Computed values

r2SCAN meta-GGA predicts that LiNbO2F2 (P21/c) has an energy spacing of the two uppermost valence bands of 0.00 eV.
r2SCAN shifted to the HSE06 gap gives CrMn2Na3S6 (C2/m) a refractive index n (λ → ∞) of 2.94, an optical permittivity ε_opt of 8.63, a n(589 nm) of 3.12, a birefringence Δn at long wavelengths of 0.807, a birefringence value (Δn) at λ = 589 nm of 1.279 and an energy at which direct absorption first reaches 1 per micrometre of 1.08 eV.
r2SCAN meta-GGA predicts that Sc2RuAg3 (P4/mmm) has an avg. Bader charge (Sc) of 1.53 e, an avg. Bader charge (Ru) of -1.82 e and an avg. Bader charge (Ag) of -0.41 e.
r2SCAN+rVV10 predicts that Ag2Cs2S4Zr (C222) has a minimum Zr–S interatomic distance of 2.43 Å, a minimum Ag–S interatomic distance of 2.58 Å and a minimum Cs–S interatomic distance of 3.58 Å.
r2SCAN meta-GGA gives O4PuRb2 (I4/mmm) an ab-plane effective electron mass of 2.7 m₀.
r2SCAN+rVV10 predicts that Ho2K3Se6Tm (C2/m) has an effective mass of electrons of 0.51 m₀.
r2SCAN meta-GGA gives PtRhZr4 (I422) a L* value of 81, a color coordinate a* of 0.00, a CIELAB yellow-blue coordinate b* of 4 and a C* value in CIELAB color space of 4.
r2SCAN meta-GGA gives ZrCuAu2 (Pmmn) a density of states at the Fermi energy of 0.45 per eV per atom.
r2SCAN meta-GGA gives Cr3Mo4 (I4/mmm) a net magnetization of 0.00 μB/atom.
r2SCAN shifted to the HSE06 gap predicts that N3Na4Os (Cc) has a refractive index for 589 nm light polarised parallel to the b-axis of 1.85, a RI at 589 nm (9° from the c axis) of 2.00 and a refractive index at 589 nm nearly parallel to a* of 2.22.
r2SCAN+rVV10 shifted to the HSE06 gap predicts that BiK3Se6Tm2 (C2/m) has a refractive index n (λ → ∞) of 2.47, an optical permittivity ε_opt of 6.09, a n(589 nm) of 2.66, a birefringence Δn at long wavelengths of 0.175, a birefringence value (Δn) at λ = 589 nm of 0.238 and an Abbe value of 9.9.
r2SCAN meta-GGA predicts that Co2InTi (P4/mmm) has a spectral position of the reflectivity minimum of 520 nm and a dip reflectance of 46 %.
r2SCAN+rVV10 gives Br6GaInZr (P-31c) a distance to the convex hull of 59 meV per atom, a cohesive energy E_c of 3.43 eV per atom and a crystallographic density D_x of 4.08 g/cc.
r2SCAN meta-GGA gives Hf3Rh4Zr (R-3m) an imaginary dielectric function ε_2 (interband only) at 3 eV of 8.7 and an imaginary dielectric function ε_2 (interband only) at 5 eV of 14.
r2SCAN+rVV10 shifted to the HSE06 gap predicts that Cl3H2Sc (P63/mmc) has an energy at which direct absorption first reaches 1 per micrometre of 4.37 eV, a theoretical absorption onset relative to the band gap of 0.43 eV, an energy at which direct absorption first reaches 10 per micrometre of 4.83 eV, a 589 nm absorption coefficient due to k-conserving transitions of 0.00 per μm and an ideal solar cell efficiency for a 0.5 μm thick absorber with direct absorption only of 0.0 %.
r2SCAN meta-GGA gives Al20LaV2 (Fd-3m) a Re(ε) at 633 nm of -14 and an imaginary relative permittivity (2nk) at 633 nm of 25.